compound & system & method & distance from the Pd atom to its nearest neighbour, S (charge -2) [Å] & displacement of the Pd atom from the lattice site (charge -2) [Å] \\
\hline
zincblende ZnS & Pd_Zn & DD-RSH-CAM & 2.30 & 0.74 \\